First-principles data

Task: estimate the DFT (PBE) result for SnSi2Ge3 (space group Cm) (ordered Cm structure).
Answer: energy per atom referenced to the Imm2 atomic arrangement 14.41 meV/atom